DFT results

[DFT (PBE)] YSc2In3N6 (Cm, monoclinic), (001)-plane biaxial strain: -2.4%: first-shell In bond distance (max.) = 2.490 Å, strain component in the direction normal to (001) = 2.425 %
[DFT (PBE)] In2GaAlO6 (Cm, monoclinic), under uniaxial strain of -2.4% in the [100] direction: first-shell In bond distance (max.) = 2.394 Å, average lateral strain = 0.853 %
[DFT (PBEsol)] Al5InGa2Sb2As6 (Pm), +1% uniaxial strain along [010]: first-shell In bond distance (max.) = 2.780 Å, average lateral strain = -0.259 %
[DFT (PBEsol)] ordered In0.75Ga0.25P (Pmm2, orthorhombic), (001)-plane biaxial strain: -1.5%: first-shell In bond distance (max.) = 2.539 Å, strain component in the direction normal to (001) = 1.569 %
[DFT (PBE)] ordered Ga0.5In1.5O3 (Cm, monoclinic), (001)-plane biaxial strain: +0.8%: first-shell In bond distance (max.) = 2.486 Å, strain component in the direction normal to (001) = -0.307 %
[DFT (PBE)] In6P5As (C222, orthorhombic), (001)-plane biaxial strain: -1.6%: first-shell In bond distance (max.) = 2.637 Å, strain component in the direction normal to (001) = 1.672 %
[DFT (PBEsol)] InAlSe3 (C2/m, monoclinic), under uniaxial strain of +3% in the [100] direction: first-shell In bond distance (max.) = 2.709 Å, average lateral strain = -1.034 %
[DFT (PBE)] YInSi2O7 (C2, monoclinic), under uniaxial strain of -2% in the [001] direction: first-shell In bond distance (max.) = 2.217 Å, average lateral strain = 0.673 %
[DFT (PBEsol)] In3GaP3As (Pmm2, orthorhombic), (001)-plane biaxial strain: +2.4%: first-shell In bond distance (max.) = 2.626 Å, strain component in the direction normal to (001) = -2.631 %
[DFT (PBE)] In6Se7 (P21/m), +2% uniaxial strain along [100]: first-shell In bond distance (max.) = 3.471 Å, average lateral strain = -0.632 %
[DFT (PBEsol)] epsilon-Au3In, under uniaxial strain of +2.4% in the [100] direction: first-shell In bond distance (max.) = 2.961 Å, average lateral strain = -1.020 %
[DFT (r2SCAN)] InAl2N3 (Cmc2_1, orthorhombic), under uniaxial strain of -0.75% in the [001] direction: first-shell In bond distance (max.) = 2.154 Å, average lateral strain = 0.163 %
[DFT (PBE)] In4PAs2Sb (Amm2, orthorhombic), under uniaxial strain of +0.8% in the [010] direction: first-shell In bond distance (max.) = 2.820 Å, average lateral strain = -0.218 %
[DFT (r2SCAN)] ordered In0.5Al0.5Sb (Amm2, orthorhombic): first-shell In bond distance (max.) = 3.298 Å
[DFT (r2SCAN)] In3GaAs2Sb2 (Cm, monoclinic), (010)-plane biaxial strain: -1.2%: first-shell In bond distance (max.) = 2.818 Å, strain component in the direction normal to (010) = 0.897 %
[DFT (PBEsol)] In2O3 (C2/m, monoclinic), under uniaxial strain of -1% in the [001] direction: first-shell In bond distance (max.) = 2.292 Å, average lateral strain = 0.382 %